Simulation summary

Within B3LYP-D4/C-PCM, the first-order saddle point for water cleavage of the In-N bond of InF₂(H₂O)-NHIn(OH)₂(H₂O) (a cluster model of InN) in the aqueous phase (3 further explicit waters, in pure water, hydrolysis; at this point: In-N breaks and H transfer) is found to have an In–N distance to the leaving group of 2.995 Å and a magnitude of the imaginary vibrational frequency of 138 1/cm. transition state 2 of the aqueous-phase InCl₂(H₂O)-NHIn(OH)₂(H₂O) + HF reaction (In–N scission, cluster model of InN) (3 further explicit waters, etchant at 1 mol/L, a path on which the metal first binds the new group; at this point: In-N breaks and H transfer) was studied in B3LYP-D4/C-PCM, where its In–N distance to the leaving group equals 2.886 Å and its magnitude of the imaginary vibrational frequency equals 171 1/cm. Within B3LYP-D4/C-PCM, the second transition state in the aqueous cleavage of the In-N bond of In(NH2)2(NH3)-NHIn(NH2)2(NH3) (a cluster model of InN) by H2O2 (keeping its O-O bond) (3 further explicit waters, etchant at 1 mol/L, a path on which the metal first binds the new group; at this point: In-N breaks) is found to have an In–N distance to the leaving group of 2.833 Å and a magnitude of the imaginary vibrational frequency of 80 1/cm.